Calculated properties

Formula & Space group & Case & Theory & Remark & Result & measured \\
\hline
tetragonal perovskite SnSrO$_{3}$ & - & - & DFT-PBEsol & doubtful & hole effective mass (harmonic mean over directions) 1.910 m0 & - \\
GeSi7C8 & P3m1 & +0.75% uniaxial strain along [0001] & DFT-PBE & - & hole effective mass (harmonic mean over directions) 0.608 m0; energy relative to the unstrained structure 0.925 meV per atom; uniaxial stress (tension positive) 3.763 GPa & - \\
Al$_{2}$GaInP$_{4}$ & P3m1 & - & DFT-PBE & - & hole effective mass (harmonic mean over directions) 0.338 m0 & - \\
GaInO$_{3}$ II & - & +1.5% uniaxial strain along [0001] & DFT (LDA) & doubtful & hole effective mass (harmonic mean over directions) 1.688 m0 & - \\
MoW$_{2}$O$_{9}$ & P$\bar{3}$m1 & - & DFT-PBE & doubtful & hole effective mass (harmonic mean over directions) 1.733 m0 & - \\
MoWO$_{6}$ & P42$_{1}$2 & - & DFT-PBEsol & doubtful & hole effective mass (harmonic mean over directions) 1.762 m0 & - \\
TaAu$_{3}$S$_{2}$Te$_{2}$ & Cmm2 & -2.4% biaxial strain in the (010) plane, other dimensions held & DFT (LDA) & - & hole effective mass (harmonic mean over directions) 0.244 m0; energy relative to the unstrained structure 11.14 meV per atom; half-trace of the in-plane stress tensor (compression negative) -2.951 GPa & - \\
AlB$_{7}$N$_{8}$ & Imm2 & at 2 GPa & PBE+D3(BJ) & doubtful & hole effective mass (harmonic mean over directions) 1.286 m0 & - \\
Zn$_{2}$Mg$_{2}$Se$_{3}$Te & P3m1 & - & DFT-PBE & - & hole effective mass (harmonic mean over directions) 0.438 m0 & - \\
K$_{3}$SbS$_{4}$ & Cmc2$_{1}$ & +2% biaxial strain in the (001) plane, other dimensions held & DFT (LDA) & - & hole effective mass (harmonic mean over directions) 1.817 m0 & - \\
GaYO$_{3}$ & R32 & - & AM05 & doubtful & hole effective mass (harmonic mean over directions) 1.998 m0 & - \\
AlInCu$_{2}$O$_{4}$ & Imm2 & - & DFT-PBEsol & doubtful & hole effective mass (harmonic mean over directions) 3.200 m0 & - \\
Ga3SbN4 & Cm & on the lattice of Ga3AlN4 & WC & - & hole effective mass (harmonic mean over directions) 0.941 m0 & - \\
TiO2 & Fd-3m & +2.4% biaxial strain in the (001) plane & GFN1-xTB (tight binding) & doubtful & hole effective mass (harmonic mean over directions) 2.291 m0 & unstrained TiO2 (anatase, I41/amd): hole mass 0.8 m_e (298 K) \\
NaBr & Fm-3m & on the lattice of AgBr & DFT-PBEsol & - & hole effective mass (harmonic mean over directions) 0.832 m0 & - \\
Zn2SSe & R3m & - & r²SCAN+D4 & - & hole effective mass (harmonic mean over directions) 0.365 m0 & - \\
InGa$_{2}$P$_{3}$ & P3m1 & -0.75% biaxial strain in the (0001) plane & DFT (r2SCAN) & - & hole effective mass (harmonic mean over directions) 0.243 m0 & - \\
Na$_{3}$BN$_{2}$ & P2$_{1}$/c & +1.6% biaxial strain in the (100) plane & rev-vdW-DF2 & - & hole effective mass (harmonic mean over directions) 3.683 m0 & - \\
RbCsCuBr4 & I-4m2 & - & DFT (r2SCAN) & doubtful & hole effective mass (harmonic mean over directions) 1.475 m0 & - \\
Cd$_{4}$SSe$_{2}$Te & Cm & -1% uniaxial strain along [010] & AM05 & - & hole effective mass (harmonic mean over directions) 0.166 m0 & - \\
AgHF$_{2}$ & R$\bar{3}$m & - & RPBE & doubtful & hole effective mass (harmonic mean over directions) 5.138 m0 & - \\
TiSrGeO$_{5}$ & P2$_{1}$/c & -2.4% biaxial strain in the (001) plane & DFT-PBEsol & - & hole effective mass (harmonic mean over directions) 2.639 m0; energy relative to the unstrained structure 10.40 meV per atom; half-trace of the in-plane stress tensor (compression negative) -5.606 GPa & - \\
TiSiC$_{2}$ & P6$_{3}$mc & - & GLLB-SC & - & hole effective mass (harmonic mean over directions) 0.922 m0 & - \\
Zn$_{2}$HgCdS$_{4}$ & P3m1 & -1% biaxial strain in the (0001) plane & DFT-PBE & - & hole effective mass (harmonic mean over directions) 0.312 m0; energy relative to the unstrained structure 1.668 meV per atom; half-trace of the in-plane stress tensor (compression negative) -1.027 GPa & - \\
YSc2N3 & Cmcm & -2.25% uniaxial strain along [010] & DFT-PBE & - & hole effective mass (harmonic mean over directions) 0.351 m0; energy relative to the unstrained structure 1.707 meV per atom; uniaxial stress (tension positive) -1.556 GPa & - \\
Sn$_{3}$S$_{2}$Se$_{4}$ & P3m1 & - & LAK & - & hole effective mass (harmonic mean over directions) 0.662 m0 & - \\
SnTl$_{2}$Cl$_{6}$ & Fm$\bar{3}$m & on the lattice of K2SnCl6 & DFT (r2SCAN) & doubtful & hole effective mass (harmonic mean over directions) 1.586 m0 & - \\
TaInO$_{4}$ & P$\bar{4}$m2 & at 2 GPa & DFT-PBEsol & - & hole effective mass (harmonic mean over directions) 1.490 m0 & - \\
Zn$_{5}$S$_{4}$Se & I$\bar{4}$m2 & +2.4% biaxial strain in the (001) plane, other dimensions held & mBJ & - & hole effective mass (harmonic mean over directions) 0.572 m0 & - \\
Zn$_{2}$Be$_{3}$Mg$_{3}$S$_{8}$ & C2/m & at 8 GPa & DFT-PBE & - & hole effective mass (harmonic mean over directions) 0.558 m0 & - \\
MnBr$_{2}$ & C2/m & -0.8% biaxial strain in the (001) plane & DFT (LDA) & doubtful & hole effective mass (harmonic mean over directions) 1.424 m0 & - \\
SnSiO$_{4}$ & Cmmm & - & DFT-PBE & - & hole effective mass (harmonic mean over directions) 1.415 m0 & - \\